Simulation summary

[r2SCAN on HSE06 geometries] HfO2 (Pca21), Mg on Hf's site next to Ta on Hf's site, charge -2, spin 1/2, about C1 symmetry, nucleus: O with 3 Hf at 2.11 to 2.20 Å and 1 Ta at 2.24 Å, 2.24 Å from the atom with the most spin (remark: the electron may be partly the host's own): e²qQ/h for ¹⁷O = -0.87 MHz, Voronoi spin population of the atom = 0.042 electrons
[r2SCAN on HSE06 geometries] alpha-Al2O3 (R-3c), Ir on Al's site, charge -3, spin 1/2, about C1 symmetry, nucleus: O with 4 Al at 1.84 to 2.02 Å, 2.76 Å from the atom with the most spin (remark: this charge is never the stable one): e²qQ/h for ¹⁷O = 2.19 MHz, Voronoi spin population of the atom = 0.082 electrons